Q: What does DFT-PBEsol give for F_i at the ⟨100⟩ edge dislocation in W (Im$\bar{3}$m) (dislocation with b = ⟨100⟩ lying along ⟨011⟩ in the (011) slip plane, defect–image distance 8.9 Å along the line)?
A: The distance from F to its nearest atom (in the bulk) is 2.01 Å and the Löwdin charge of F (in the bulk) is -0.27 e.